First-principles data

Calculations on gaseous RuCpMe(CO)2 (name: dicarbonyl(cyclopentadienyl)(methyl)ruthenium) with ωB97X-D3(BJ) yield a center-to-ligand d_min(Ru–C) of 1.864 Å, a longest Ru(center)–C(ligand) distance of 2.258 Å, a smallest C–Ru–C bond angle of 87 deg, a maximum C-Ru-C angle of 92 deg, a minimum carbon–ruthenium–cyclopentadienyl angle of 119 deg and a widest C-Ru-Cp bond angle of 129 deg.